DFT results

Q: What does r2SCAN give for Zr2Fe3Ir (R-3m)?
A: The bulk modulus is 163 GPa.

Q: What does r2SCAN give for tetragonal rhodium palladium indium carbide Rh₄Pd₂In₂C (#139)?
A: The bulk modulus is 199 GPa.

Q: What does r2SCAN give for monoclinic BaZnIn intermetallic (#12)?
A: The bulk modulus is 23 GPa.

Task: estimate the r2SCAN+rVV10 result for monoclinic rubidium vanadium oxide RbV₃O₈ (#11).
Answer: bulk modulus 39 GPa